Q: What does r2SCAN+rVV10 give for dimethylamine adsorbed on an adsorbate-free Re(0001) surface (adsorbed as the whole molecule, 0.95 per square nanometre)?
A: The E_def,surf is 0.10 eV, the adsorbate deformation energy is 0.03 eV, the interaction energy of the deformed adsorbate and surface is -1.65 eV and the nonlocal dispersion contribution to the adsorption energy is -0.40 eV.

Q: What does r2SCAN+rVV10 give for GaMe3 adsorbed on amorphous Ta2O5 with 4.7 OH per nm² (adsorbed as the whole molecule, 0.79 per square nanometre) (remark: one small patch, and a learned potential made the glass; the surface is metastable, as it has a lower form)?
A: The E_def,surf is 0.38 eV, the adsorbate deformation energy is 0.25 eV, the interaction energy of the deformed adsorbate and surface is -1.83 eV and the nonlocal dispersion contribution to the adsorption energy is -0.40 eV.